DFT results

Within B3LYP-D4/C-PCM with no outer waters, aqueous-phase [SbF3(H2O)2] (roughly square pyramidal, singlet) is found to have a highest harmonic vibrational frequency of 3826 1/cm.
Within LAK + Boltzmann transport with a constant mean free path, tetragonal KIn4 (I4/mmm) (r2SCAN lattice parameters and atomic positions) (remark: the same calculation in r2SCAN missed its lab check; the mean Hall coefficient's sign depends on the scattering that is assumed; so anisotropic that a polycrystal's value can lie far from the mean) is found to have an ordinary RH (B ∥ a, B → 0, 295 K) of 0.464 ×10⁻¹⁰ m³/C, an initial slope dρ_H/dB of the ordinary Hall resistivity at 295 K for B ∥ c (negative if electron-like) of 4.12 ×10⁻¹⁰ m³/C and an orientation-averaged normal Hall coefficient at 295 K (low field, negative for n-type conduction) of 1.68 ×10⁻¹⁰ m³/C.
An In atom (bonded to 6 O; 3.79 Å from the defect) at an O vacancy (charge 0; the missing O was bonded to 2 In and 2 Zn; nearest metals In at 1.4 Å, Zn at 1.8 Å, In at 2.4 Å, Zn at 2.8 Å and In at 3.8 Å) in a-InGaZnO4 was studied in r2SCAN (remark: not checked against measurements; a learned potential made the glass; with the core hole its sign may differ), where its In 1s binding energy shift in the initial-state approximation, relative to the In mean in the pristine film equals -0.43 eV and its initial-state In 1s core-level binding energy shift relative to the same atom in the defect-free structure equals -0.17 eV.
Within transition-state theory on r2SCAN+rVV10, the reaction N-H* + MoCl5 → N-MoCl4* + HCl at a full inhibitor layer of pinacolborane (bound by HBpin + H* → BC6H12O2* + H2; 1.7 per nm²), less one molecule per cell, on a-Si3N4 with 4.3 NH2/nm² and 4.3 NH/nm² (1.16 nm² supercell, gas pressure 10 Pa) (remark: not checked against measurements; its edge-sharing tetrahedra may be unusually reactive; one patch of a glass that a learned potential made; the slab has a lower form; with estimated vibrations) is found to have a log10 of the net rate per site in s⁻¹ at 250 °C, for this reaction in the absence of competing ones of 4.1, a log10 of the net rate per site in s⁻¹ at 400 °C, for this reaction in the absence of competing ones of 4.0 and a log10 of the net rate per site in s⁻¹ at 550 °C, for this reaction in the absence of competing ones of 3.2.
Within a mean-field microkinetic model on RPBE//rev-vdW-DF2 (worse than guessing on published processes), thermal ALD of IrAl on Al/Ir-terminated IrAl(110) from IrCl(CO)3, then Al(CH3)2Cl, then H2 (doses: 10 Pa for 2 s then 100 Pa for 10 s then 100 Pa for 10 s, with 5 s purges) (remark: this model missed its lab check; growth from the precursor alone may be false; the model has no sink for the precursor's carbon, so any that stays limits growth; saturation is unsure, as dense layers rebuild the surface; self-limited growth, off the film's composition) is found to have a net Al growth per cycle at 200 °C of 0.00 atoms/nm², a net Ir growth per cycle at 200 °C of 18 atoms/nm², a net Al growth per cycle at 300 °C of 4.6 atoms/nm² and a net Ir growth per cycle at 300 °C of 22 atoms/nm².
PCl3/hydroxylated m-HfO2(-111), OH density 2.3 nm⁻² terminal and 2.3 nm⁻² bridging (coverage 0.76 per nm², reacted: split into PCl2 (on Hf and O) and Cl (on Hf), 1 P-Cl bond opened) was studied in ωB97M-V//r2SCAN+rVV10 (remark: not checked against measurements; other products may be lower), where its reactive adsorption energy from the gas (negative if exothermic) equals -2.74 eV.
Within ωB97M-V//ωB97X-D3(BJ), the gas-phase dissociative electron attachment e⁻ + Fe(C4H6)(CO) → Fe(C4H6)⁻ + CO (ligand: butadiene) (remark: not checked against measurements; spin-contaminated; a ground state's spin is unsure) is found to have a thermochemical threshold at 0 K of 0.88 eV.
Within CCSD(T)//ωB97X-D3(BJ), the gas-phase reaction e + RuI → Ru⁺ + I + 2e (remark: not checked against measurements; includes a large, rough spin-orbit shift; an atom's spin-orbit lowering may be too small) is found to have a thermochemical threshold at 0 K of 9.77 eV.
Iron substituting for silicon (Fe(Si)) in α-quartz SiO2 (P3221) (charge 0, spin 2, about C2 symmetry, nucleus: Si with 4 O at 1.60 to 1.62 Å, 3.2 Å from the atom with the most spin, mean of 2 alike) was studied in r2SCAN on HSE06 geometries (remark: the isotropic part lacks core polarization), where its isotropic HFCC of ²⁹Si equals -9.51 MHz and its axial spin-dipolar term b of the ²⁹Si A-tensor (A∥ = a_iso + 2b) equals -1.04 MHz.
orthorhombic Na3B20 (Cmmm) (after r2SCAN structural relaxation, unit cell with c < a < b) was studied in PBEsol, where its ballistic-limit conductance per cross-sectional area, current crossing the (001) plane equals 0.145 ×10¹⁵ S/m², its ballistic-limit conductance per cross-sectional area, current crossing the (100) plane equals 0.270 ×10¹⁵ S/m², its ballistic-limit conductance per cross-sectional area, current crossing the (010) plane equals 0.148 ×10¹⁵ S/m², its ballistic-limit conductance per cross-sectional area, current crossing the (110) plane equals 0.259 ×10¹⁵ S/m², its ballistic-limit conductance per cross-sectional area, current crossing the (101) plane equals 0.233 ×10¹⁵ S/m² and its ballistic-limit conductance per cross-sectional area, current crossing the (011) plane equals 0.151 ×10¹⁵ S/m².
Within ωB97M-V without VV10//ωB97X-D3(BJ), gaseous ReI5 (name: rhenium pentaiodide) (remark: not checked against measurements) is found to have an average static electronic dipole polarizability of 34.9 Å3.
Within scalar-relativistic CCSD(T), the isolated neutral He–W diatomic system (lowest unrestricted SCF solution located) (remark: unlike r2SCAN's) is found to have a N↑ − N↓ at 0.6 Å separation of 0.00, a N↑ − N↓ at 0.7 Å separation of 0.00, a N↑ − N↓ at 0.8 Å separation of 0.00, a N↑ − N↓ at 0.9 Å separation of 0.00, a N↑ − N↓ at 1.6 Å separation of 4 and a N↑ − N↓ at 1.8 Å separation of 4.
Within ωB97M(2)//PBE0-D3(BJ), the gas-phase reaction Al(C2H5)2Br → Al(C2H5)2 + Br (remark: not checked against measurements) is found to have a ΔrH(298 K) of 448.1 kJ/mol.
Ag substituting for Ti at the I2 intrinsic stacking fault on (0001) in hexagonal Ti (P63/mmc) was studied in r2SCAN (remark: this method probably overstates the magnetism), where its magnetic moment of the silver atom on the lattice site closest to the fault equals 0.01 μB.
The reaction SiHCl3(g) → SiHCl2* + Cl* (dissociative adsorption) at the two atoms of one dimer (bare Ge and bare Ge) on H-terminated Si0.5Ge0.5(001)-(2×1) apart from the reaction site, pseudomorphically strained to Si (−2.0%) (surface supercell of 2.36 nm²) was studied in transition-state theory on HSE06-D3(BJ)//r2SCAN+rVV10 (remark: r2SCAN+rVV10 missed its lab check on barriers; one random arrangement of the alloy), where its log rate (base 10, s⁻¹ per free site) with the gas at 1 Torr as the initial state, at 400 °C equals 1.3, its log rate (base 10, s⁻¹ per free site) with the gas at 1 Torr as the initial state, at 600 °C equals 1.3, its log rate (base 10, s⁻¹ per free site) with the gas at 1 Torr as the initial state, at 800 °C equals 1.3, its log rate (base 10, s⁻¹ per free site) with the gas at 1 Torr as the initial state, at 1000 °C equals 1.4, its lg(k/s⁻¹), adsorbed state → TS, at 400 °C equals 8.0 and its lg(k/s⁻¹), adsorbed state → TS, at 600 °C equals 8.8.
Within ωB97M(2) with measured sublimation enthalpies, the reaction MoCl4(g) + 2 CH3CH2OH(g) → Mo(s) + 2 CH3CHO(g) + 4 HCl(g) (remark: the same calculation in ωB97M-V missed its lab check) is found to have an enthalpy of reaction at 298 K of 1.13 eV.